Simulation summary

Compound & Space group & Method & Result \\
\hline
MgIr3Si7 & R-3c & r2SCAN meta-GGA & percent expansion of the a axis for 1% volume expansion 0.33; percentage lattice strain Δc/c at 1% volume dilatation 0.33 \\
Cu3AsS4 & Pmn21 & r2SCAN meta-GGA & percent expansion of the a axis for 1% volume expansion 0.37; percent change in lattice parameter b per 1% change in volume 0.34; percentage lattice strain Δc/c at 1% volume dilatation 0.29 \\
thortveitite-type indium digermanate & - & r2SCAN meta-GGA & percent expansion of the a axis for 1% volume expansion 0.25; percent change in lattice parameter b per 1% change in volume 0.49; percentage lattice strain Δc/c at 1% volume dilatation 0.31 \\
zircon-type ScVO4 & I41/amd & r2SCAN meta-GGA & percent expansion of the a axis for 1% volume expansion 0.37; percentage lattice strain Δc/c at 1% volume dilatation 0.26 \\
Y₃ScO₆ & R-3, #148 & r2SCAN meta-GGA & percent expansion of the a axis for 1% volume expansion 0.30; percentage lattice strain Δc/c at 1% volume dilatation 0.40 \\
EuRu₂Si₂ & I4/mmm, #139 & r2SCAN meta-GGA & percent expansion of the a axis for 1% volume expansion 0.21; percentage lattice strain Δc/c at 1% volume dilatation 0.58 \\
Ti₄GaC₂ & Cmcm, #63 & r2SCAN meta-GGA & percent expansion of the a axis for 1% volume expansion 0.30; percent change in lattice parameter b per 1% change in volume 0.34; percentage lattice strain Δc/c at 1% volume dilatation 0.36 \\
CeAu2Al2 & P4/nmm & r2SCAN meta-GGA & percent expansion of the a axis for 1% volume expansion 0.36; percentage lattice strain Δc/c at 1% volume dilatation 0.27 \\